DFT results

tetragonal LaAgMg$_4$In [P4/mmm] was studied in HSE06 hybrid DFT (remark: doubtful: the cell and its end members may not have kept one structure), where its energy of mixing from LaAgIn5 and LaAgMg5 in the P4/mmm structure equals -103.0 meV/atom.